{"formula": "gas-phase ion-pair formation e⁻ + InEt → In⁺ + C2H5⁻ + e⁻", "xc": "ωB97M-V//ωB97X-D3(BJ)", "remark": "not checked against measurements", "thermochemical threshold energy at 0 K [eV]": 7.94}
{"formula": "trivalent carbon defect bonded to three silicon atoms near the interface of SiO2 on the polar faces of 4H-SiC", "case": "0.8 Å into the 4H-SiC from interface 2, the C face, (000-1), of 4H-SiC against SiO2, total charge +1, reaction: among the atoms of C-H + H in a bond of the channel, a step that breaks C-H and Si-H and forms C-H and C-Si", "xc": "HISS + transition-state theory with a kT/h prefactor", "remark": "one path at one site in one model; a more direct path may be much lower; the reactants have a lower arrangement; the same calculation in HSE06 missed its lab check", "log10 of the zero-point-corrected forward rate per second (at 125 °C)": 3.7, "log10 of the zero-point-corrected forward rate per second (at 400 °C)": 7.7}
{"formula": "tetragonal GeO2", "case": "C_O, neutral charge state, defect density 1×10²⁰ cm⁻³", "xc": "PBEsol (partly with r2SCAN force constants) + T-matrix and Boltzmann transport", "remark": "the same calculation in r2SCAN missed its lab check; the change in the bonds probably reaches beyond the atoms calculated", "mean phonon-defect scattering rate (1.5 THz) [ns⁻¹]": 0.44, "mean phonon-defect scattering rate (2 THz) [ns⁻¹]": 1.5, "mean phonon-defect scattering rate (3 THz) [ns⁻¹]": 13, "mean phonon-defect scattering rate (4 THz) [ns⁻¹]": 64, "mean phonon-defect scattering rate (6 THz) [ns⁻¹]": 46, "mean phonon-defect scattering rate (8 THz) [ns⁻¹]": 36}
{"formula": "β-Si3N4", "case": "Ge_N, charge-state-specific ground-state geometry", "xc": "r²SCAN", "remark": "not checked against measurements", "lowest principal value of the elastic dipole (positive if it expands the crystal) (charge +1, Fermi level at the valence band top) [eV]": 4.5, "middle principal value of the elastic dipole (positive if it expands the crystal) (charge +1, Fermi level at the valence band top) [eV]": 35.9, "highest principal value of the elastic dipole (positive if it expands the crystal) (charge +1, Fermi level at the valence band top) [eV]": 35.9}
{"formula": "amorphous SiO2", "case": "one Cl2 molecule, at one cell's lowest site, centred 3.09 Å from the nearest atom of the undisturbed glass, closest contact Cl to O 3.11 Å", "xc": "r2SCAN+rVV10", "remark": "not checked against measurements; a learned potential made the glass", "solution energy (from the free gas, negative if bound) [eV]": -0.63, "zero-point correction to the solution energy [eV]": 0.02}
{"formula": "gas-phase dissociation ZnCl2(PMe3)⁻ → ZnCl2⁻ + PMe3", "xc": "ωB97M-V//ωB97X-D3(BJ)", "remark": "not checked against measurements", "dissociation energy at 0 K [eV]": 0.32}
{"formula": "gas-phase EI fragmentation pathway W(CO)2(PH3) + e⁻ → [W(CO)(PH3)]⁺ + CO + 2e⁻", "xc": "r2SCAN-D4//ωB97X-D3(BJ)", "remark": "not checked against measurements", "thermochemical threshold energy at 0 K [eV]": 9.53}
{"formula": "polar orthorhombic (Pca21) ZrO2 with Y on 6.25% of the cation sites and compensating vacancies on 1.56% of the O sites", "case": "(111) film at 0% biaxial strain, one quasi-random Zr30Y2O63 cell", "xc": "HSE06 on r2SCAN+rVV10 geometries", "remark": "not checked against measurements", "theoretical band gap (counting any defect levels) [eV]": 4.84}
{"formula": "gaseous CF3CHO", "case": "name: trifluoroacetaldehyde", "xc": "CCSD(T)//ωB97X-D3(BJ)", "remark": "not checked against measurements", "anion vertical detachment energy [eV]": 0.93}
{"formula": "V2N", "sg": "No. 162", "case": "migration of the Cu interstitial", "xc": "optB86b-vdW on r2SCAN geometries", "remark": "not checked against measurements", "migration barrier (within the (001) plane) [eV]": 1.06, "migration barrier (in all three dimensions) [eV]": 2.13, "solution energy at the highest saddle (against bulk Cu) [eV]": 5.79}
{"formula": "TiC", "sg": "No. 225", "case": "γ-line for a rigid shift of 1/2[1-10] on the (110) plane, ε_∥ = +2% (biaxial, in-plane, tension positive)", "xc": "PBEsol on r2SCAN geometries", "remark": "not checked against measurements", "unstable stacking fault energy (relaxed only along the normal) [mJ/m²]": 2430}
{"formula": "wurtzite GaN", "case": "Ge_Ga–Vac_Ga pair, charge 0, spin 1, about C1 symmetry, nucleus: Ga with 4 N at 1.92 to 1.95 Å, 1.93 Å from the atom with the most spin", "xc": "DD-PBE0 on HSE06 geometries", "remark": "the isotropic part lacks core polarization", "isotropic ⁶⁹Ga hyperfine coupling a [MHz]": -45.9, "axial ⁶⁹Ga hyperfine coupling b (A∥ = a + 2b) [MHz]": 1.52}
{"formula": "cubic BN", "case": "F_i", "xc": "HSE06", "distance from the F atom to its nearest neighbour, N (charge +1) [Å]": 1.35, "distance from the F atom to its nearest neighbour, B (charge 0) [Å]": 1.29, "distance from the F atom to its nearest neighbour, B (charge -1) [Å]": 1.58}
{"formula": "Ge(OSiH3)3-SiH3 + CH3C(O)OOH reaction in water (Ge–Si bond oxidation, cluster model of SiGe under native oxide)", "case": "with 3 extra water molecules treated explicitly, 1 mol L⁻¹ etchant, oxidation via a multistep mechanism", "xc": "ωB97M-V/C-PCM//B3LYP-D4", "remark": "this method missed its lab check; the change with temperature is unreliable; ωB97M-V's barriers for Ge and SiGe are far above those from measured etch rates", "log10 of the Eyring rate per bond in s⁻¹ (80 °C, 1 mol/L of etchant)": 2.5}
{"formula": "diamond-cubic Ge", "sg": "Fd-3m", "case": "interstitial H next to interstitial H, at the measured lattice, charge 0, atom: Ge with 4 Ge at 2.44 to 2.45 Å, 4.8 Å from the defect", "xc": "r²SCAN", "Bader charge of Ge (ground state) [e]": -0.01, "change in the Bader charge of Ge (from the perfect crystal) [e]": -0.01}
{"formula": "gas-phase reaction MoCl5(OiPr) → MoCl5 + OiPr", "xc": "a collision-limit estimate on r2SCAN-D4//PBE0-D3(BJ)", "remark": "not checked against measurements", "log10 of an upper bound on the high-pressure rate constant in s⁻¹ (200 °C)": -4.6, "log10 of an upper bound on the high-pressure rate constant in s⁻¹ (300 °C)": -0.3, "log10 of an upper bound on the high-pressure rate constant in s⁻¹ (400 °C)": 2.7}
{"formula": "Mo2C", "sg": "No. 60", "case": "Al_Mo", "xc": "r²SCAN", "Bader charge of Al [e]": 2.05, "magnetic moment of Al [μB]": 0.0, "relaxation volume [Å³]": -1.4, "shortest Al-C distance [Å]": 2.10}
{"formula": "bulk crystalline CoCl2", "sg": "R-3m", "case": "etch reaction CoCl2(s) + 2 Hhfac(g) → Co(hfac)2(g) + 2 HCl(g)", "xc": "rev-vdW-DF2//r2SCAN+rVV10", "remark": "only r2SCAN+rVV10 has a lab check's verdict; another spin state is close in energy", "overall reaction energy per atom removed [eV]": 1.28}
{"formula": "Pt2Si", "sg": "No. 139", "case": "O_i", "xc": "r²SCAN", "remark": "not checked against measurements", "formation energy relative to that of O's most stable site (extreme Pt-rich limit, where a native defect costs no energy) [eV]": 0.40, "formation energy relative to that of O's most stable site (extreme Si-rich limit, where a native defect costs no energy) [eV]": 1.92, "formation energy relative to that of O's most stable site (chemical potentials midway between their two extremes) [eV]": 1.16}
{"formula": "amorphous InGaZnO4 (cooled at 3 K/ps)", "case": "O atom (of those within 4 Å) whose 1s level changes most at interstitial H (charge -1)", "xc": "HSE06 ΔSCF on r2SCAN geometries", "remark": "not checked against measurements; a learned potential made the glass; most sites include a lasting rearrangement of the glass; most sites probably have a lower form", "scatter (1σ) of the core-level O 1s binding-energy shift (over 28 sites) [eV]": 0.42}
{"formula": "Cl-covered W(110) (0.9 Cl atoms per nm² on the terrace)", "case": "etch step *WCl + *Cl → WCl2(g) (the W is an adatom, and takes Cl from the terrace), in-plane supercell area: 1.13 nm2", "xc": "transition-state theory on rev-vdW-DF2//r2SCAN+rVV10", "remark": "not checked against measurements; a higher saddle may lie on the way; the products lie above the transition state", "log10 of the rate constant of crossing the barrier in s⁻¹ (25 °C)": 1.4, "log10 of the rate constant of crossing the barrier in s⁻¹ (250 °C)": 6.2, "log10 of the rate constant of crossing the barrier in s⁻¹ (600 °C)": 8.7}
{"formula": "post-reactive complex in the gas-phase reaction of RhCl(CO)2 with HI to give RhI(CO)2 and HCl", "case": "calculated as a singlet", "xc": "r2SCAN-D4//ωB97X-D3(BJ)", "remark": "not checked against measurements", "enthalpy at 298 K relative to the separated reactants [kJ/mol]": -101.5}
{"formula": "O-deficient site (V_O) with added H close to the a-HfO2/a-InGa3Zn2O8 interface", "case": "a-InGa3Zn2O8 side of interface 1, d = 1.4 Å", "xc": "HSE06", "remark": "one site in one model; the passivant doesn't stay bonded at the defect; this method missed its lab check", "isotropic Ga-69 hyperfine coupling of the atom with the most spin (charge state +2) [MHz]": 2315.7}
{"formula": "Si4O5N2/Si(001)", "case": "Si atom (bonded to 1 O at 1.64 Å and 3 Si at 2.30 to 2.38 Å; 3.7 Å from the defect's centre; 2.4 Å into the Si from the interface) at an N vacancy (charge +1; 1.0 Å into the amorphous Si4O5N2 from the interface) in a stack", "xc": "HSE06", "remark": "one small model of the interface; atoms move off their sites", "intrinsic-atomic-orbital (IAO) charge of Si (ground state) [e]": 0.55}
{"formula": "atomic Al adlayer on Cu(111)", "case": "periodic surface cell of 0.9 square nanometres", "xc": "RPBE//rev-vdW-DF2", "remark": "not checked against measurements; lies above a mixture of thinner and denser layers in rev-vdW-DF2", "mean formation energy per adsorbate (4.4 per nm², against Al(s)) [eV]": 0.07, "mean formation energy per adsorbate (6.7 per nm², against Al(s)) [eV]": -0.09, "mean formation energy per adsorbate (8.9 per nm², against Al(s)) [eV]": -0.12, "mean formation energy per adsorbate (11.1 per nm², against Al(s)) [eV]": -0.22}
{"formula": "a-Ga2O3", "case": "one H2 molecule, guest stationary in the most stable position of one cell, its centre 2.41 Å from the nearest atom of the empty glass, nearest guest–host pair H–O at 2.16 Å", "xc": "r2SCAN+rVV10", "remark": "a learned potential made the glass; for the intact gas, which may also react with the glass", "Bader charge of the molecule [e]": -0.01, "bond length in the molecule [Å]": 0.749, "largest displacement of an atom of the glass [Å]": 0.10, "strain energy of the glass [eV]": 0.04}
{"formula": "the gas-phase dissociative ionization e⁻ + SnCl4(NCMe) → SnCl4 + MeCN⁺ + 2 e⁻", "case": "NCMe: acetonitrile", "xc": "r2SCAN-D4//ωB97X-D3(BJ)", "remark": "not checked against measurements", "thermochemical threshold energy at 0 K [eV]": 11.98}
{"formula": "W3Ni2N", "sg": "P4132", "case": "r2SCAN structure", "xc": "r2SCAN + Boltzmann transport with a constant mean free path", "remark": "this method missed its lab check; the bands' parts of the mean Hall coefficient nearly cancel, so unequal scattering could change even its sign", "apparent carrier density from the size of the mean Hall coefficient at 295 K [×10²² cm⁻³]": 2.42, "Hall mobility at 295 K per nm of mean free path [cm²/(V s)]": 0.681}
{"formula": "YAl3N4", "sg": "No. 8", "case": "Ru_Al, ordered alloy, Wyckoff position 2a, coordinated by 4 N at an average distance of 1.95 Å", "xc": "r2SCAN with HSE06 band edges", "remark": "a charge may not be stable", "lowest stable charge [e]": -2}
{"formula": "surface step cyclo[CH(SiH)CHCHCHCH]* → (Cp)* + SiH* on the Si-terminated C54-TiSi2(111) surface", "xc": "RPBE//rev-vdW-DF2", "remark": "not checked against measurements; the surface itself rearranges", "reaction energy (each species adsorbed separately) [eV]": 0.07}
{"formula": "clean ruthenium (0001) surface", "case": "reaction Hf(NEtMe)4 → C12H31HfN4* + H* (by C-H scission; Hf(NEtMe)4 = tetrakis(ethylmethylamido)hafnium) at a full inhibitor layer of bis(dimethylamino)dimethylsilane (bound by SiMe2(NMe2)2 → SiC6H17N2* + ½ H2; 1.9 per nm²), 10 Pa gas pressure, 1.57 nm² cell", "xc": "transition-state theory on optB88-vdW//r2SCAN+rVV10", "remark": "not checked against measurements; the inhibitors move aside, over an unknown barrier; with estimated vibrations", "Arrhenius activation energy of the reaction from the adsorbed state (250 °C) [eV]": 1.17, "log10 of the rate constant of the reaction from the adsorbed state in s⁻¹ (250 °C)": -1.5, "log10 of the reverse rate constant in s⁻¹ (250 °C)": 6.8, "log10 of the reaction probability per collision (250 °C)": -12.9}
{"formula": "wurtzite AlN", "case": "Ru_Al, net magnetization 2 μB (q = -1), 3 μB (q = -2)", "xc": "HSE06", "remark": "the spin is unsure", "transition level above valence band (-1/-2) [eV]": 4.28, "transition level below conduction band (-1/-2) [eV]": 1.32}